DFT results

We ran DFT (PBEsol) on ordered W$_{0.8}$Mo$_{0.2}$ (No. 166) and found that its density of states within about 0.2 eV of the Fermi energy is 0.459 states/eV per atom. When YAl$_3$Ga$_2$N$_6$ (No. 25) is calculated with DFT (PBE), the density is 5.385 g/cm³, the average nearest-neighbor distance is 2.049 Å, the unit cell dimension a is 3.032 Å, the unit-cell parameter b is 4.328 Å, the c-axis length is 9.244 Å and the mean separation ⟨d⟩ between aluminum and its 6 closest neighbors is 2.106 Å. When a (001) slab of B1 ZrN (18.2 Å slab) is calculated with DFT (PBEsol), the workfunction is 2.33 eV. Experimentally, ZrN (Fm-3m) has a work function of 3.9 eV. We ran DFT (PBE) on the (100) surface of HfCoNiSi2 (I-4m2) (3.7 Å film) and found that its workfunction is 4.38 eV. When the Sb$_{\mathrm{i}}^{0}$ defect in InGaAlSb$_3$ (No. 8) (cell size N$_{atoms}$ = 36) is calculated with DFT-LDA (remark: doubtful), the total magnetization of the cell is 0.000 μ_B and the maximum local spin moment is 0.000 μ_B. When a sheet of MnOF (No. 62) (2 monolayers) is calculated with rev-vdW-DF2, the magnetic moment is 1.33 μB per atom. We ran DFT (PBE) on the V$_{\mathrm{N}}^{0}$ defect in Ti$_2$CN (No. 25) (32-atom supercell, referenced to the pure elements) and found that its E$_f$ is 2.64 eV. When the (11-20) surface of TaNbN2 (P-6m2) (8.8 Å film) is calculated with DFT (PBE), the density of states within about 0.2 eV of the Fermi energy is 0.472 states/eV per atom. When HfC (No. 139) is calculated with DFT (PBEsol), the density is 12.96 g/cm³, the average nearest-neighbor distance is 2.302 Å and the mean separation ⟨d⟩ between hafnium and its 6 closest neighbors is 2.303 Å. In experiments on HfC (fcc, Fm-3m), the density is 12.67 g/cm³. When a (11$\bar{2}$0) slab of MgTiB$_4$ (No. 191) (6.0 Å slab) is calculated with DFT-LDA, the workfunction is 4.67 eV. We ran PET-OMat-S (machine-learned potential) on the Pb$_{\mathrm{Al}}$ defect (site 3 of 3) in ordered Ga$_{0.25}$Al$_{0.75}$As (No. 160) (1 out of 12) and found that its substitution energy E$_{sub}$ is 1.77 eV. When CdI2-type MgI$_2$ is calculated with PET-OMAD-S+D3(BJ) (machine-learned potential), the modulus of rigidity (Hill average) is 12.61 GPa, the modulus of elasticity (Hill average) is 31.73 GPa, the stiffness matrix element C11 is 51.14 GPa, the stiffness matrix element C12 is 15.09 GPa, the stiffness matrix element C13 is 10.22 GPa and the stiffness matrix element C33 is 30.74 GPa. When a (010) slab of In$_4$P$_2$AsSb (No. 8) (8.7 Å slab) is calculated with DFT (PBE), the average nearest-neighbor distance is 2.610 Å, the slab thickness between the outermost nuclei is 7.650 Å and the shortest nearest-neighbor distance is 2.542 Å. When MgCdZn$_2$O$_4$ (No. 156) is calculated with HSE06 hybrid DFT, the theoretical largest E$_g$ near the Fermi energy is 1.995 eV and the theoretical HOMO-LUMO energy gap ΔE$_{HL}$ is 1.995 eV. We ran DFT (PBE) on a (100) slab of ordered NiGe$_{0.5}$Si$_{0.5}$ (No. 31) (6.8 Å slab) and found that its density of states within about 0.2 eV of the Fermi energy is 0.459 states/eV per atom. When SiO$_2$ (No. 33) is calculated with DFT (PBE) (remark: doubtful: it includes the strain energy of another functional's geometry), the E$_f$ is -2.81 eV per atom. Experiment gives SiO2 (low quartz (α-quartz), P3121) a formation enthalpy of -910.9 kJ/mol, or -3.147 eV/atom (298 K). When ZnCdSi2O6 (Cm) is calculated with MACE-MPA-0 (machine-learned potential), the modulus of rigidity (Hill average) is 87.05 GPa, the modulus of elasticity (Hill average) is 223.2 GPa, the maximum zone-centre phonon frequency ω$_{max}$ of the modelled cell is 788.9 cm^-1 and the mixing enthalpy with respect to C2/m ZnSiO$_3$ and C2/m CdSiO$_3$ is 5.257 meV atom⁻¹. When a sheet of InSe is calculated with r2SCAN+D4, the ionization energy is 6.28 eV. We ran r2SCAN meta-GGA on Al$_6$As$_5$P (No. 157) and found that its electron effective mass m* is 0.31 mₑ. We ran PW91 on a sheet of ordered Hf$_{0.8}$Zr$_{0.2}$S$_2$ and found that its ionization energy is 6.37 eV. We ran r2SCAN meta-GGA on the H$_{\mathrm{i}}^{0}$ defect in WN (No. 156) (36-atom cell, N-rich growth conditions) and found that its E$_f$ is -0.14 eV. We ran PET-MAD-S 1.6 (machine-learned potential) on Zr$_4$CN (No. 65) (remark: without LO-TO splitting) and found that its highest Γ-point phonon frequency is 560 cm^-1. When a (110) slab of chalcopyrite AgGaSe$_2$ (No. 122) (6.3 Å slab) is calculated with vdW-DF2, the conduction band minimum below the vacuum level is 4.46 eV. When ThSb (No. 225) is calculated with r2SCAN meta-GGA, the unit cell dimension a is 6.375 Å, the density is 9.069 g/cm³, the average nearest-neighbor distance is 3.188 Å and the shortest nearest-neighbor distance is 3.188 Å. Experimentally, ThSb (Fm-3m) has a = 6.32 Å (rock-salt).